Calculated properties

Crystal  Space group  Case  Method  Surface energy per unit area [J m-2]
A15 V3Ge  Pm-3n, no. 223  (210)-oriented surface  DFT (r2SCAN)  2.3
Sr4CoNbO8  Cmmm, no. 65  (010)-oriented surface, non-spin-polarized  DFT (r2SCAN)  0.8
thiospinel MnCr2S4  -  (311)-oriented surface  DFT (r2SCAN)  1.0
KAlH4  P4/mmm, no. 123  (001)-oriented surface  DFT (r2SCAN)  0.2
MnNiAs  Pnma, no. 62  (210)-oriented surface  DFT (r2SCAN)  0.9
LaFe9Si4  I4/mcm, no. 140  (101)-oriented surface  DFT (r2SCAN)  2.0
Y4Cd3In  R-3m, no. 166  (01-12)-oriented surface  DFT (r2SCAN)  1.2
Cs2SiS3  C2/m, no. 12  (010)-oriented surface  DFT (r2SCAN)  0.2